ωB97X-D3(BJ) predicts that the reactant complex of the gas-phase ligand exchange SiH2Cl2 + AlH3 → SiH3Cl + AlH2Cl (singlet) has a r(Si–Cl) of the scissile bond of 2.10 Å, a Mayer bond order of the reaction's scissile Si–Cl bond of 0.96, a r(Al–H) of the scissile bond of 1.61 Å, a Mayer bond order of the reaction's scissile Al–H bond of 0.84, a Si–H separation for the bond created by the reaction of 2.50 Å and a Si-H Mayer bond order (bond formed by the reaction) of 0.11. DFT (r2SCAN) gives MgO (magnesium oxide) [Fm-3m] (sheared along [11-2] on (111), cell otherwise free to relax) a strain energy at 1.4% shear strain of 0.7 meV atom⁻¹, a strain energy at 3.5% shear strain of 4.5 meV atom⁻¹, a strain energy at 7% shear strain of 17.9 meV atom⁻¹, a strain energy at 10.5% shear strain of 40.2 meV atom⁻¹, a strain energy at 14% shear strain of 70.9 meV atom⁻¹ and a strain energy at 17.5% shear strain of 109.1 meV atom⁻¹. rev-vdW-DF2//r2SCAN+rVV10 gives the reaction BuNH2 → C4H10N* + H* (by C-H scission; BuNH2 = butylamine) on bare (110) face of molybdenum (slab cell with a surface area of 1.12 nm²) (remark: not checked against measurements) a ΔE, separated reactants → adsorbed products of -1.86 eV. DFT (r2SCAN) predicts that vacant O site near the boundary between non-crystalline Al<sub>2</sub>O<sub>3</sub> and non-crystalline InGa<sub>3</sub>Zn<sub>2</sub>O<sub>8</sub> (at a depth of 0.4 Å in amorphous Al<sub>2</sub>O<sub>3</sub> from interface 2, with 2 Al, 1 Ga and 1 In nearest neighbors) (remark: one site in one model; one charge is only metastable; includes a wider rearrangement of the stack; not converged with the cell's size; a lower structure may be missing; the same calculation in HSE06 missed its lab check) has a +2/+1 trap level above the valence band edge of amorphous InGa<sub>3</sub>Zn<sub>2</sub>O<sub>8</sub> of 3.32 eV.